Computed values

DFT-LDA run on molybdenum rhenium selenide (MoReSe4) [No. 187] finished: DOS near E_F (about ±0.2 eV) = 0.628 states/eV per atom, maximum atom-resolved spin moment = 0.000 Bohr magnetons
vdW-DF-cx run on Pd-Ni-Au compound Pd3NiAu2 [No. 123] finished: volume per atom = 14.9 Å3/atom
MACE-MPA-0 (machine-learned potential) run on CdCo2AsP [No. 107] finished: elastic stiffness constant C44 = 15.51 GPa, Voigt-Reuss-Hill Poisson ratio ν_VRH = 0.403, aggregate compressional wave velocity V_P = 4.442 km s⁻¹, S-wave velocity of the polycrystalline material = 1.788 km s⁻¹, Debye temperature (elastic) = 245.6 K
r2SCAN meta-GGA run on Pt-Ag compound PtAg3 [No. 194], started as P63/mmc finished: volume per atom = 18.3 Å3/atom